Calculated properties

| formula | theory | shortest bond from adsorbate N to surface Mo [Å] | N-N bond length within the adsorbate [Å] | N-H bond length within the adsorbate [Å] |
|---|---|---|---|---|
| NH2N on the (110) surface of molybdenum | rev-vdW-DF2 | 2.04 | 1.41 | 1.03 |